Simulation summary

formula & symmetry & method & density of states within about 0.4 eV of the Fermi energy [states/eV per atom] & total energy with respect to the R$\bar{3}$m-ordered phase [meV atom⁻¹] \\
\hline
zirconium tantalum carbide (ZrTaC$_2$) & Fd$\bar{3}$m, #227 & GGA-PBE & 0.280 & -0.188 \\